Simulation summary

## RbK3I4 (P2/c)
r2SCAN+rVV10 results
atomic volume: 44.4 A^3/atom

## C18H20N4O8 (P-1)
r2SCAN+rVV10 results
stiffness coefficient c44: 5.2 GPa
stiffness coefficient c55: 10.6 GPa
stiffness coefficient c66: 7.0 GPa
stiffness coefficient c14: 3.7 GPa
stiffness coefficient c15: -0.2 GPa
stiffness coefficient c16: -1.8 GPa

## Sc3PdS (Cmcm)
r²SCAN results
remark: metallic, and in good metals electrons carry most of the heat
bulk modulus divided by modulus of rigidity: 2.15
v_l: 5.70 km s⁻¹
transverse wave speed c_T: 3.06 km s⁻¹
average sound speed v_avg: 3.41 km s⁻¹
Debye temperature: 375 K
κ_ph,min: 0.89 W/m·K

## La17Al4Ge9N33 (F-43m)
r²SCAN results
hydrostatic pressure coefficient of the energy gap: 22.0 meV/GPa
theoretical band-gap deformation potential dE_g/d ln V: -3.03 eV
theoretical volume deformation potential of the minimum direct band gap: -3.03 eV
bulk modulus of elasticity: 137 GPa